DFT (r2SCAN) gives Pt2BiSb [P-6m2] an E_f of -0.34 eV atom⁻¹.
DFT (r2SCAN) predicts that a (131)-oriented surface of Y5ZrN6 [C2/m] (remark: on (131), next to N and Y) has a r²SCAN barrier height ΔE‡ for dissociating adsorbed H2 of 0.37 eV, a DFT-r2SCAN reaction barrier for H2 dissociation starting from the free molecule and clean surface of 0.257 eV, a final-state energy for H2 dissociation onto adjacent sites (r2SCAN) of -0.11 eV and a DFT-r2SCAN transition-state energy for bond cleavage in H2 of 0.26 eV.
the study of a defect (r²SCAN+rVV10, against HSE06's band edges) gives interstitial hydrogen (H_i) in Cu2ZnGeTe3S [Cm] a defect formation enthalpy at mid-gap EF under the growth conditions most favourable to the defect of 1.65 eV.
r²SCAN+rVV10 gives Sc6N5 [C2/m] a bulk modulus B0 of 178 GPa.
r²SCAN+rVV10 gives a (010)-oriented surface of Y3ZrN4 [Cmmm] a specific surface energy of 1.47 J/m².
r²SCAN+U ΔSCF, scaled to measurement gives NaBaGaS3 [Pnma] an estimated energy of the first Ce³⁺ 4f–5d absorption band of 3.17 eV.
DFT (r2SCAN) gives LaSc15In32O72 [P3] a magnetic moment of 0.00 μB per atom.
r²SCAN+rVV10 predicts that WO3 [R3c] has a bulk modulus B0 of 47 GPa. Experimentally, WO3 (P21/c) has a bulk modulus of 27 GPa.